{"formula": "substrate-free HfO2 film with a thickness of 2 cation layers, cut parallel to the (111) plane of the polar Pca21 crystal", "case": "polar c axis, 4 O replaced with F (2 F per O) on each face of a 45 Å² surface cell", "xc": "one-shot HSE06 on r²SCAN+rVV10 orbitals and geometries", "remark": "not checked against measurements", "bulk energy difference ΔE, parent phase minus monoclinic (P21/c) phase [meV per cation]": 71.9}